Computed values

MgRh2Al (P4/mmm) by PBEsol -> elastic Debye temperature θD 481.6 K
SrLa7 (Immm) by PBEsol -> elastic Debye temperature θD 148.6 K
Mg2La3In4 (C2/m) by PBEsol -> elastic Debye temperature θD 254.5 K
Au2CuSn3 (C2/m) by PBEsol -> elastic Debye temperature θD 194.5 K
Ba4SbS2 (Cmcm) by PBEsol -> elastic Debye temperature θD 181.1 K
Sc3Sn4Si (P-6) by PET-OMAD-S (machine-learned potential) -> elastic Debye temperature θD 193.4 K
Ti4Mn3Ir (Pmmm) by SevenNet-0 (machine-learned potential) -> elastic Debye temperature θD 419.6 K
Ti3AlN (Cmcm) by r2SCAN -> elastic Debye temperature θD 686.7 K
La3YBi4 (Cmmm) by PET-OMat-S (machine-learned potential) -> elastic Debye temperature θD 172.7 K
GaSi3C3N (Pm) by HSE06 -> elastic Debye temperature θD 989.7 K
Al8P5Bi3 (Pm) by PBEsol -> elastic Debye temperature θD 317.2 K
ordered In0.75Ga0.25SeTe (P1) by PET-MAD-S 1.6+D3(BJ) (machine-learned potential) -> elastic Debye temperature θD 166.9 K